r2SCAN+rVV10 gives the band of the bend of OH bonded to Hf and Si (mixed with the Si-O stretch of O bonded to Hf and Si; the higher in wavenumber of 2 such; one mode per cell) at the reacting site after the step (O)2HfCl2* + H2O → (O)2HfCl(OH)* + HCl (earlier: HfCl4 binds at O-H and loses Cl as HCl, then the grafted group loses Cl as HCl to another O-H) on amorphous SiO2 surface with 4.1 OH groups per nm² (cell area 1.5 nm²) (remark: one small patch, and a learned potential made the glass; the product may have lower forms) an assigned motion's contribution to the vibrational band of 64 %. LDA on r2SCAN+rVV10 geometries gives interstitial O at the 180° DW on (100) of polar orthorhombic HfO2, space group Pca21 (tetragonal-reversed, polar-in-register wall, charge -2, position (0, 0, 0.5) of the non-polar parent unit cell, one defect every 51 Å² of wall, wall advancing by O crossing the cation plane) (remark: not checked against measurements) an energy barrier for moving the defect-free domain wall over the same wall area of 0.124 eV.